Simulation summary

Crystal & Space group & Functional & Remark & net magnetization [Bohr magnetons per atom] \\
\hline
MnMo$_6$Ti & R-3m & GGA-PBEsol & the magnetic order is undecided & 0.04 \\
Ni$_2$Mn$_2$SiAs & R3m & r²SCAN & - & 1.19 \\
MoBiSmO$_5$ & P-1 & r2SCAN+rVV10 & 4f moments left out & 0.01 \\
ScAlNb2Te6 & Cm & r2SCAN+rVV10 & - & 0.05 \\